* Heusler MoCo₂Si: WC magnetization M 0.59 Bohr magnetons per atom
* CrPdOSe (Cm, No. 8), under +1.12% shear between [010] and [100]: DFT (LDA) magnetization M 0.00 Bohr magnetons per atom
* VTiNbO6 (Cm), -1.5% biaxial strain in the (001) plane: DFT-PBE magnetization M 0.22 Bohr magnetons per atom
* antiperovskite Co₃InN: rSCAN magnetization M 0.64 Bohr magnetons per atom
* indium copper vanadium fluoride InCu₂VF₇ (Imma, No. 74): PBE+U magnetization M 0.27 Bohr magnetons per atom
* Fe2PCl, sheet: LDA (VWN) magnetization M 1.03 Bohr magnetons per atom
* cobalt(II) tantalate (P4₂/mnm, No. 136): RPBE magnetization M 0.33 Bohr magnetons per atom
* Ca2MnVO6 (I4/mmm): PBE+U magnetization M 0.00 Bohr magnetons per atom
* CuFe7C2 (P4/mmm), -1% biaxial strain in the (001) plane: DFT (LDA) magnetization M 1.30 Bohr magnetons per atom
* SbVTe₄, 2D form: hybrid DFT (HSE06) (remark: doubtful: differences from other cells or methods may come from unequal k-meshes, smearings or other settings) magnetization M 0.23 Bohr magnetons per atom
* CuGe₂SnO₅ (P3m1, No. 156), (0001) biaxial strain, ε = +1.5%: DFT (LDA) magnetization M 0.04 Bohr magnetons per atom
* iron cobalt indium silicide Fe₂Co₄InSi (R-3m, No. 166): WC magnetization M 1.32 Bohr magnetons per atom